We ran HSE06 on Rb<sub>3</sub>SmY<sub>2</sub>S<sub>6</sub> (rubidium samarium yttrium sulfide) in C2/m (remark: 4f levels left out) and found that its calculated E<sub>g</sub>^dir is 3.58 eV.

We ran r2SCAN shifted to the HSE06 gap + SOC on Ba<sub>3</sub>Pb<sub>2</sub>B<sub>3</sub>O<sub>9</sub>Br in C222<sub>1</sub> and found that its energy at which direct absorption first reaches 1 per micrometre is 3.95 eV, its calculated absorption edge offset above E<sub>g</sub> is 0.24 eV, its energy at which direct absorption first reaches 10 per micrometre is 4.31 eV, its direct-transition absorption coefficient α(589 nm) is 0.00 per μm and its limiting efficiency of a 0.5-micrometre-thick solar cell based on the direct absorption spectrum is 0.1 %.

We ran r²SCAN on Ta5Nb3 in P4/mmm and found that its Bader volume averaged over Ta sites is 18.6 Å^3 and its Bader volume averaged over Nb sites is 17.2 Å^3.

When La2MgIn in P4/mmm is calculated with r²SCAN, the N(E<sub>F</sub>) is 0.86 per eV per atom.